Computed values

Within ωB97M-V//ωB97X-D3(BJ), the reactant-side complex (gas-phase ligand exchange, TaBr5 + Al(C2H5)3 → Ta(C2H5)Br4 + Al(C2H5)2Br) (singlet) (remark: not checked against measurements) is found to have a H_rel (298 K, separated reactants as zero) of -41.3 kJ/mol. A Ga atom (with a share of the trapped electrons; neighbours O at 1.86, 1.86 and 1.92 Å; nearest metal In at 2.61 Å; 2.62 Å from the defect) at an O vacancy holding one H (charge -1; as H on metal; the missing O was bonded to 3 In and 1 Ga; nearest metals In at 2.2 Å, In at 2.2 Å, Ga at 2.6 Å, In at 2.9 Å and In at 3.0 Å) in amorphous phase of In-Ga-Zn-O with 4:1:1 cation stoichiometry was studied in HSE06 on r²SCAN geometries (remark: such values missed their lab check; a learned potential made the glass; metals trap two of the electrons, and in HSE06 such forms are almost never as stable as charge +1; includes a lasting rearrangement of the glass), where its C_Q (e²qQ/h) of ⁷¹Ga equals -20.2 MHz and its quadrupolar asymmetry parameter η_Q equals 0.59. An O atom (in C2H5Cl2HfO2; bonded to C and Hf; accepting an H bond from O) of the adsorbed product of the step O-HfCl3* + glycol → O-HfCl2(OCH2CH2OH)* + HCl (earlier: HfCl4 binds at O-H and loses Cl as HCl) on α-cristobalite SiO2(101) with 4.9 Q³ silanols/nm² (coverage 0.61 per nm²) was studied in HSE06 ΔSCF on r²SCAN+rVV10 geometries (remark: not checked against measurements; the product may have lower forms), where its core-level O 1s binding-energy shift (relative to O bonded to H and C in gaseous glycol, the mean over its unlike such atoms) equals -1.45 eV. An O atom (bonded to 1 In, 2 Ga and 1 Zn; 3.37 Å from the defect) at interstitial H (charge -1; as a hydroxyl; nearest metals Zn at 2.4 Å, In at 2.6 Å, In at 2.6 Å, Zn at 2.8 Å and In at 3.2 Å) in InGaZnO4 (amorphous) was studied in HSE06 on r²SCAN geometries (remark: such values missed their lab check; a learned potential made the glass; it may ionize in a larger cell; metals trap two of the electrons, and in HSE06 such forms are almost never as stable as charge +1; includes a lasting rearrangement of the glass), where its ¹⁷O quadrupolar coupling constant C_Q equals 3.87 MHz.